Computed values

Calculations on chalcopyrite-type zinc germanium phosphide with WC yield a theoretical band gap of 1.1 eV. Experiment gives it a band gap of 2.2 eV (chalcopyrite, 0 K, direct). Calculations on hexagonal CdMg3O4 (P-6m2) with LDA yield a theoretical band gap of 1.6 eV. Calculations on ZrPdPt7 (Fmm2) with GGA-PBEsol yield a theoretical band gap of 0.0 eV. Calculations on monoclinic CdNa2SeSiTe3 (Cm) with HSE yield a theoretical band gap of 1.3 eV.